Calculated properties

orthorhombic AgW3 in Immm was studied in HSE06, where its N(E) within ~0.2 eV of E_F equals 0.514 states/eV per atom and its mean Fermi velocity ⟨v_F⟩ equals 4.996 10⁵ m/s.

Within OFR2, rhombohedral InSi2 in R-3m is found to have a N(E) within ~0.2 eV of E_F of 0.256 states/eV per atom and a mean Fermi velocity ⟨v_F⟩ of 11.70 10⁵ m/s.

rutile RuO2 (+3% biaxial strain in the (110) plane, other dimensions held) was studied in rSCAN, where its N(E) within ~0.2 eV of E_F equals 0.557 states/eV per atom.

Within PBEsol, tetragonal Au3RhV4 in I4/mmm (on the lattice of Ta4RhAu3) is found to have a N(E) within ~0.2 eV of E_F of 1.126 states/eV per atom and a largest on-site spin moment of 0.000 μB.

Within r2SCAN+rVV10, hexagonal TaLuN2 in P63/mmc is found to have a N(E) within ~0.2 eV of E_F of 0.013 states/eV per atom.

IrPt in R-3m (on the lattice of IrRh) was studied in r2SCAN, where its N(E) within ~0.2 eV of E_F equals 1.196 states/eV per atom, its mean Fermi velocity ⟨v_F⟩ equals 5.305 10⁵ m/s, its free-carrier plasma energy averaged over all directions equals 8.961 eV, its basal-plane Drude plasma energy ħω_p equals 8.754 eV, its c-axis unscreened plasma energy equals 9.362 eV and its (ρλ)_avg over directions equals 4.133 10⁻¹⁶ Ω m².

Au3Zn in Cmmm (on the lattice of Au3Ag) was studied in r2SCAN, where its N(E) within ~0.2 eV of E_F equals 0.254 states/eV per atom, its free-carrier plasma energy averaged over all directions equals 7.622 eV and its (ρλ)_avg over directions equals 10.41 10⁻¹⁶ Ω m².

Within PBEsol, rhombohedral Ga4InAs2Sb3 in R3m is found to have a N(E) within ~0.2 eV of E_F of 0.031 states/eV per atom, a G_Hill of 30.87 GPa, an isotropic Young's modulus in the Voigt–Reuss–Hill (VRH) scheme of 78.01 GPa, a stiffness matrix element C11 of 100.4 GPa, a stiffness matrix element C12 of 35.22 GPa and a stiffness matrix element C13 of 28.26 GPa.

orthorhombic NbHfCSi in Pmn21 was studied in HSE06, where its N(E) within ~0.2 eV of E_F equals 0.389 states/eV per atom.

Within HSEsol, Sc2C in P63mc is found to have a N(E) within ~0.2 eV of E_F of 0.444 states/eV per atom.

C15 Al2Ca was studied in HSE12s, where its N(E) within ~0.2 eV of E_F equals 0.420 states/eV per atom.

monoclinic Cu3Pt in C2/m was studied in r2SCAN+SOC, where its N(E) within ~0.2 eV of E_F equals 0.362 states/eV per atom and its mean Fermi velocity ⟨v_F⟩ equals 6.429 10⁵ m/s.

Within HSE06, trigonal Ga2V3TaC2 in P3m1 is found to have a N(E) within ~0.2 eV of E_F of 0.413 states/eV per atom.

Pt2Cu3 in R-3m (-1.2% biaxial strain in the (0001) plane) was studied in r2SCAN+D3(BJ), where its N(E) within ~0.2 eV of E_F equals 0.335 states/eV per atom, its E(ε) − E(0) equals 4.777 meV atom⁻¹ and its mean biaxial stress (tension positive) equals -5.135 GPa.

Ta3CrRu4 in Im-3m was studied in AM05, where its N(E) within ~0.2 eV of E_F equals 0.733 states/eV per atom, its near-E_F spin polarization equals 43.03 % and its largest on-site spin moment equals 2.877 μB.

hexagonal Si3N in P6322 was studied in HSE06, where its N(E) within ~0.2 eV of E_F equals 0.361 states/eV per atom.

Within AM05, BaLaNi2P2 in P-3m1 (on the lattice of BaLaNi2As2) is found to have a N(E) within ~0.2 eV of E_F of 0.619 states/eV per atom.

orthorhombic Mo3Nb in Immm (at 8 GPa) was studied in r2SCAN, where its N(E) within ~0.2 eV of E_F equals 0.470 states/eV per atom and its mean Fermi velocity ⟨v_F⟩ equals 7.800 10⁵ m/s.

Within vdW-DF-cx, tetragonal HfTe4 in P4/mcc is found to have a N(E) within ~0.2 eV of E_F of 0.274 states/eV per atom.

trigonal Sn2AuPd in P-3m1 was studied in LDA, where its N(E) within ~0.2 eV of E_F equals 0.343 states/eV per atom.

orthorhombic V3ZrCN3 in Amm2 was studied in TM, where its N(E) within ~0.2 eV of E_F equals 0.452 states/eV per atom.

Within PBEsol, orthorhombic BiHgOTe in Cmme (at 1.5 GPa) is found to have a N(E) within ~0.2 eV of E_F of 0.583 states/eV per atom.

Within PBEsol, orthorhombic Ga3CuSr2 in Pmm2 is found to have a N(E) within ~0.2 eV of E_F of 0.621 states/eV per atom, a free-carrier plasma energy averaged over all directions of 4.586 eV and a (ρλ)_avg over directions of 13.78 10⁻¹⁶ Ω m².

ZrN in R3m was studied in r2SCAN+SOC, where its N(E) within ~0.2 eV of E_F equals 0.103 states/eV per atom.